First-principles data

Task: estimate the r²SCAN, Reuss's bound at 300 K result for FeCrSi₂ (P2₁, #4).
Answer: B_R (300 K, r2SCAN) 162.8 GPa

Q: What does r²SCAN, Reuss's bound at 300 K give for CrGeO4 (Cmmm)?
A: The B_R (300 K, r2SCAN) is 227.2 GPa.

Task: estimate the r²SCAN, Reuss's bound at 300 K result for B2 MnNi (Pm-3m).
Answer: B_R (300 K, r2SCAN) 146.6 GPa

Q: What does r²SCAN, Reuss's bound at 300 K give for Ni₃ZrGe₂ (C2/m, #12)?
A: The B_R (300 K, r2SCAN) is 164.7 GPa.

Q: What does r²SCAN, Reuss's bound at 300 K give for InGd₃O₆ (R-3, #148)?
A: The B_R (300 K, r2SCAN) is 142.1 GPa.

Task: estimate the r²SCAN+rVV10, Reuss's bound at 300 K result for Al2GeTe (I-42d).
Answer: B_R (300 K, r2SCAN) 55.9 GPa

Task: estimate the r²SCAN, Reuss's bound at 300 K result for CaCu2Si (P63/mmc).
Answer: B_R (300 K, r2SCAN) 65.8 GPa

Task: estimate the r²SCAN, Reuss's bound at 300 K result for Ga₂AuTi (P4/mmm, #123).
Answer: B_R (300 K, r2SCAN) 123.1 GPa